Simulation summary

With transition-state theory on rev-vdW-DF2 on r2SCAN+rVV10 geometries, we obtain for one NO molecule in amorphous TiSi2O6 (remark: not checked against measurements; a learned potential made the glass; the search can miss sites where the gas takes an electron or reacts; may hold only below about 10^5 Pa; uncertain by an order of magnitude or more; a real film may be far more permeable; in some cells the top is approximate, as no saddle converged) a lg P at 25 °C (permeability P in mol/(m·s·Pa), dilute permeant, median over 5 cells) of -30.7. Calculations on one triplet O2 molecule in a-Al3O3N with transition-state theory on r2SCAN on r2SCAN+rVV10 geometries (remark: not checked against measurements; a learned potential made the glass; the search can miss sites where the gas takes an electron or reacts; for the intact gas, which may also react with the glass; may be too low, as a cell with no path isn't counted; uncertain by an order of magnitude or more; a real film may be far more permeable; in some cells the gas reacts beyond the saddle, or the gas is partly an ion, which semilocal DFT favours, or some of the gas's spin passes to the glass, or the barrier is only a lower bound for its path, or a lower path may be missing) yield a lg P at 25 °C (permeability P in mol/(m·s·Pa), dilute permeant, median over 4 cells) of -98.1, a lg P at 200 °C (permeability P in mol/(m·s·Pa), dilute permeant, median over 4 cells) of -67.8 and a lg P at 400 °C (permeability P in mol/(m·s·Pa), dilute permeant, median over 4 cells) of -52.3. Calculations on one He atom in amorphous GeSe2 with transition-state theory on rev-vdW-DF2 on r2SCAN+rVV10 geometries (remark: not checked against measurements; a learned potential made the glass; uncertain by an order of magnitude or more; a real film may be far more permeable) yield a lg P at 25 °C (permeability P in mol/(m·s·Pa), dilute permeant, median over 5 cells) of -18.7, a lg P at 200 °C (permeability P in mol/(m·s·Pa), dilute permeant, median over 5 cells) of -16.7 and a lg P at 400 °C (permeability P in mol/(m·s·Pa), dilute permeant, median over 5 cells) of -15.6. Calculations on one H2 molecule in a-As2Se3 with transition-state theory on rev-vdW-DF2 on r2SCAN+rVV10 geometries (remark: not checked against measurements; a learned potential made the glass; uncertain by an order of magnitude or more; a real film may be far more permeable; in some cells a lower path may be missing, or the top is approximate, as no saddle converged) yield a lg P at 25 °C (permeability P in mol/(m·s·Pa), dilute permeant, median over 5 cells) of -21.7, a lg P at 200 °C (permeability P in mol/(m·s·Pa), dilute permeant, median over 5 cells) of -18.4 and a lg P at 400 °C (permeability P in mol/(m·s·Pa), dilute permeant, median over 5 cells) of -16.8.